In the lab, CdIn2Te4 (defect chalcopyrite, I-4) shows a density of 5.9 g/cm³. Calculations on defect stannite cadmium indium telluride with r²SCAN+rVV10 yield a ρ of 5.76 g/cm³, a signed distance to the hull of all other phases (positive above) of -16 meV/atom and a cohesive energy of 2.85 eV atom⁻¹.
Calculations on rhombohedral Th3Au4 in R-3 with DFT (r2SCAN) yield a net magnetization of 0.00 Bohr magnetons per atom.